DFT results

Q: What does HSE06 give for Hf on Ge's site in zinc-blende GeSi [F-43m] (ordered model, neutral, Hf relaxed off the site) (remark: from a small supercell, whose images affect the defect strongly)?
A: The d(Hf–Si) for the 3 closest Si neighboring Hf or its starting site is 2.52 angstrom, the Hf–Si stretching force constant for the 3 nearest Si atoms among the neighbors of Hf and of its initial site is 10.6 eV/Å², the 4th shortest Hf···Si contact distance among Si atoms adjacent to Hf or to its initial position is 2.81 angstrom and the Hf–Si stretching force constant for the 4th nearest Si among the neighbors of Hf and of its initial site is 4.2 eV/Å².